Calculated properties

With r2SCAN+rVV10, we obtain for manganese disulphide (space group C2/m) an electron effective mass of 0.91 m_e.
With r2SCAN+rVV10, we obtain for C₁₁H₁₃Cl₂N₃O₈ (space group P2₁) an electron effective mass of 15.00 m_e.
With r2SCAN+rVV10, we obtain for BaPbSiS₄ (space group P2₁/m) an electron effective mass of 0.48 m_e.
With r2SCAN+rVV10, we obtain for InGaSe₃ (space group P6₁) an electron effective mass of 0.17 m_e.
With r2SCAN+rVV10, we obtain for CaGa₆Te₁₀ (space group C2) an electron effective mass of 0.69 m_e.
Calculations on silver vanadium trioxide (space group P2₁/m) with DFT (r2SCAN) yield an electron effective mass of 3.30 m_e.
With r2SCAN+rVV10, we obtain for CaErInCl₆ (space group P3̄1c) an electron effective mass of 1.40 m_e.
With r2SCAN+rVV10, we obtain for BaCuTaS₄ (space group P2₁/m) an electron effective mass of 1.00 m_e.